DFT results

1. Y2IrO6 (P42/mnm): r2SCAN and HSE06 frequency of the strongest IR mode 543 1/cm, maximum IR mode intensity 4409 km/mol, combined IR intensity of all vibrational modes 12536 km/mol, ωLO,max 747 1/cm
2. zinc blende AlAs: DFT-r2SCAN frequency of the strongest IR mode 358 1/cm, maximum IR mode intensity 695 km/mol, combined IR intensity of all vibrational modes 695 km/mol, ωLO,max 399 1/cm [experiment: zone-centre LO phonon 404 cm⁻¹ (298 K, approximate value, Raman scattering)]
3. Ag2GeSe2S (Cmc21): r2SCAN+rVV10 and r2SCAN frequency of the strongest IR mode 285 1/cm, maximum IR mode intensity 284 km/mol, combined IR intensity of all vibrational modes 1257 km/mol, ωLO,max 358 1/cm
4. tetragonal KReO4 (No. 88): DFT-r2SCAN frequency of the strongest IR mode 923 1/cm, maximum IR mode intensity 949 km/mol, combined IR intensity of all vibrational modes 1840 km/mol, ωLO,max 972 1/cm
5. SrYCuSeS2 (Cmcm): DFT-r2SCAN frequency of the strongest IR mode 205 1/cm, maximum IR mode intensity 642 km/mol, combined IR intensity of all vibrational modes 1958 km/mol, ωLO,max 305 1/cm
6. monoclinic Ag2Ga2SeS3 (No. 5): DFT-r2SCAN frequency of the strongest IR mode 314 1/cm, maximum IR mode intensity 381 km/mol, combined IR intensity of all vibrational modes 2042 km/mol, ωLO,max 381 1/cm
7. orthorhombic Ca2MgWN4 (No. 31): DFT-r2SCAN frequency of the strongest IR mode 652 1/cm, maximum IR mode intensity 1813 km/mol, combined IR intensity of all vibrational modes 7674 km/mol, ωLO,max 926 1/cm
8. orthorhombic SrCaZnSbAs (No. 36): r2SCAN+rVV10 and r2SCAN frequency of the strongest IR mode 179 1/cm, maximum IR mode intensity 320 km/mol, combined IR intensity of all vibrational modes 1260 km/mol, ωLO,max 255 1/cm
9. BaMgO2 (Cmcm): DFT-r2SCAN frequency of the strongest IR mode 462 1/cm, maximum IR mode intensity 439 km/mol, combined IR intensity of all vibrational modes 2371 km/mol, ωLO,max 699 1/cm
10. hexagonal AgAuAl2O4 (No. 187): DFT-r2SCAN frequency of the strongest IR mode 486 1/cm, maximum IR mode intensity 3260 km/mol, combined IR intensity of all vibrational modes 5754 km/mol, ωLO,max 818 1/cm
11. tetragonal SnGeMoO6 (No. 102): r2SCAN and HSE06 frequency of the strongest IR mode 434 1/cm, maximum IR mode intensity 3066 km/mol, combined IR intensity of all vibrational modes 9193 km/mol, ωLO,max 775 1/cm
12. K3NaSn3Se8 (P4/nbm): r2SCAN+rVV10 and r2SCAN frequency of the strongest IR mode 206 1/cm, maximum IR mode intensity 504 km/mol, combined IR intensity of all vibrational modes 1984 km/mol, ωLO,max 268 1/cm
13. monoclinic Na3Nd(BO3)2 (No. 14): DFT-r2SCAN frequency of the strongest IR mode 1299 1/cm, maximum IR mode intensity 1576 km/mol, combined IR intensity of all vibrational modes 7143 km/mol, ωLO,max 1399 1/cm
14. cubic CuF3 (No. 204): r2SCAN and HSE06 frequency of the strongest IR mode 548 1/cm, maximum IR mode intensity 1399 km/mol, combined IR intensity of all vibrational modes 1628 km/mol, ωLO,max 655 1/cm
15. LiGaBr4 (P21/c): r2SCAN+rVV10 and r2SCAN frequency of the strongest IR mode 276 1/cm, maximum IR mode intensity 172 km/mol, combined IR intensity of all vibrational modes 1012 km/mol, ωLO,max 313 1/cm
16. orthorhombic Mg3CrN4 (No. 31): DFT-r2SCAN frequency of the strongest IR mode 710 1/cm, maximum IR mode intensity 2281 km/mol, combined IR intensity of all vibrational modes 8605 km/mol, ωLO,max 905 1/cm
17. monoclinic BaNi3FeO8 (No. 12): r2SCAN+U and PBEsol+U frequency of the strongest IR mode 543 1/cm, maximum IR mode intensity 1994 km/mol, combined IR intensity of all vibrational modes 7132 km/mol, ωLO,max 654 1/cm
18. tetragonal C24H20BRb (No. 121): r2SCAN+rVV10 and r2SCAN frequency of the strongest IR mode 758 1/cm, maximum IR mode intensity 290 km/mol, combined IR intensity of all vibrational modes 1821 km/mol, ωLO,max 3168 1/cm
19. tetragonal AgZn2InS4 (No. 121): DFT-r2SCAN frequency of the strongest IR mode 246 1/cm, maximum IR mode intensity 773 km/mol, combined IR intensity of all vibrational modes 2139 km/mol, ωLO,max 356 1/cm
20. orthorhombic YbBr2 (No. 61): r2SCAN+rVV10 and r2SCAN frequency of the strongest IR mode 109 1/cm, maximum IR mode intensity 48.8 km/mol, combined IR intensity of all vibrational modes 217 km/mol, ωLO,max 169 1/cm
21. monoclinic Ba2P7I (No. 11): r2SCAN+rVV10 and r2SCAN frequency of the strongest IR mode 108 1/cm, maximum IR mode intensity 117 km/mol, combined IR intensity of all vibrational modes 930 km/mol, ωLO,max 472 1/cm
22. HoScS3 (Pnma): DFT-r2SCAN frequency of the strongest IR mode 240 1/cm, maximum IR mode intensity 674 km/mol, combined IR intensity of all vibrational modes 3583 km/mol, ωLO,max 404 1/cm
23. rhombohedral Bi2TeS2 (No. 166): r2SCAN+rVV10 and r2SCAN frequency of the strongest IR mode 166 1/cm, maximum IR mode intensity 2411 km/mol, combined IR intensity of all vibrational modes 4447 km/mol, ωLO,max 246 1/cm
24. tetragonal AgMg2GaSe4 (No. 121): r2SCAN+rVV10 and r2SCAN frequency of the strongest IR mode 288 1/cm, maximum IR mode intensity 488 km/mol, combined IR intensity of all vibrational modes 1790 km/mol, ωLO,max 324 1/cm